DFT results

crystal	symmetry	functional	remark	energy of mixing from CsCaCl3 and CsCaBr3 in the P4/mbm structure [meV/atom]
CsCaBr<sub>2</sub>Cl	Cmmm, no. 65	LDA	doubtful: it includes the strain energy of another functional's geometry	0.897